DFT results

At the PBE level, Co2HoB2 in No. 139 shows a modulus of rigidity (G) of 110.8 GPa and a modulus of elasticity in tension of 265 GPa.